DFT results

DFT (LDA) predicts that Ba$_{2}$S$_{6}$SnTi [R$\bar{3}$] (remark: doubtful: the cell and its end members may not have kept one structure) has a ΔE$_{mix}$ vs. R$\bar{3}$c BaSnS$_{3}$ and R$\bar{3}$c BaTiS$_{3}$ of 28.89 meV atom⁻¹. SevenNet-l3i5 (machine-learned potential) predicts that CsHgBiF6 [P3] has a ΔH$_{f}$ of -2.19 eV atom⁻¹. DFT-PBEsol gives CuTa$_{2}$W$_{2}$ [I4/mmm] an in-plane ρ$_{0}$ × λ (⊥ c) of 11.20 10⁻¹⁶ Ω m², a ρλ figure of merit for c-axis transport of 17.24 10⁻¹⁶ Ω m², a polycrystalline Poisson's ratio ν (Hill average) of 0.342, a longitudinal acoustic velocity (polycrystalline average) of 4.630 km/s, a transverse sound velocity v$_{t}$ of the polycrystalline aggregate of 2.267 km/s and a Debye temperature from elastic wave velocities of 303.0 K. DFT (LDA) gives S$_{3}$Se$_{2}$TeZn$_{6}$ [C2] (remark: doubtful: it includes the strain energy of another functional's geometry) a ΔH$_{f}$ of -0.69 eV atom⁻¹.